Calculated properties

Task: estimate the LDA result for the (10-10) surface plane of V2AlC MAX phase [P6_3/mmc, no. 194] (7.6 Å thick).
Answer: work function Φ 4.2 eV

Task: estimate the PBEsol result for the (010) surface of Sc3CoC4 [Immm] (10.7 Å film).
Answer: work function Φ 3.9 eV

Task: estimate the PBE result for the (010) surface plane of CoNiGe2 [Pmn2_1, no. 31] (15.8 Å thick).
Answer: work function Φ 4.6 eV

Task: estimate the LDA result for the (110) surface plane of TiTaRu2 [P4/mmm, no. 123] (8.8 Å thick).
Answer: work function Φ 4.5 eV

Q: What does LDA give for the (110) surface plane of α-MoSi2 (9.1 Å thick)?
A: The work function Φ is 4.7 eV.
Measurements on MoSi2 (I4/mmm) find a work function of 4.73 eV.

Task: estimate the LDA result for the (100) surface plane of SnBi [I-4m2, no. 119] (12.4 Å thick).
Answer: work function Φ 4.3 eV

Q: What does r2SCAN give for the (10-10) surface plane of Al2Cu [P-3m1, no. 164] (14.7 Å thick)?
A: The work function Φ is 4.3 eV.

Task: estimate the PBE result for the (010) surface plane of MoGeSi [P2_1/m, no. 11] (3.4 Å thick).
Answer: work function Φ 4.5 eV